Crystal	Space group	Case	Functional	Result	experimental value
MnPtAlSn	F-43m	-	DFT (PBE)	density of states N(E) averaged over approximately EF ± 0.2 eV 0.563 states/eV per atom; average Fermi velocity 3.008 10⁵ m/s; spin polarization near the Fermi level -35.90 %; highest spin moment of any atom 3.503 μ_B	-
CrP	P63/mmc	lattice parameters set to CrAs values	optB88-vdW	density of states N(E) averaged over approximately EF ± 0.2 eV 0.633 states/eV per atom; average Fermi velocity 3.951 10⁵ m/s; spin polarization near the Fermi level 30.15 %; highest spin moment of any atom 2.619 μ_B	-
ordered Cs0.75Rb1.25O	Cm	42% unlike-species pairs, Cm ordering	DFT (PBEsol)	formation energy -1.0 eV per atom	-
hexagonal Gd2O3	P-3m1	-	DFT (PBEsol)	formation energy -3.6 eV per atom	Gd2O3 (body-centred cubic, Ia-3): formation enthalpy -433.9 kcal/mol (298.15 K)
VWO5	Amm2	-	PET-OMat-S (machine-learned potential)	atomic volume 13 Å^3/atom	-
RuNiAl2	P4/mmm	(001) biaxial strain, ε = -0.8%	MACE-MPA-0 (machine-learned potential)	strain energy 1.939 meV atom⁻¹; mean in-plane stress σ∥ (positive = tensile) -3.021 GPa	-
PbSn4Te5	I4/mmm	(100) biaxial strain, ε = +3%	DFT-LDA	atomic volume 32 Å^3/atom	-
Ce2S2Te	P-3m1	-	SevenNet-0 (machine-learned potential)	single-crystal elastic constant C44 27.12 GPa; Poisson's ratio (Hill) 0.324; polycrystalline longitudinal sound velocity 3.723 km s⁻¹; aggregate shear-wave velocity VS 1.898 km s⁻¹; θD from the mean sound velocity 206.3 K	-